Simulation summary

## Rh4InAl3 (space group P4/mmm, #123), biaxial ε∥ = -2%, (001) plane
PET-OMAD-S (machine-learned potential) results
volume: 14 Å³/atom

## Zn8SeTe7 (space group Pmm2, #25)
GGA-PBEsol results
volume: 27 Å³/atom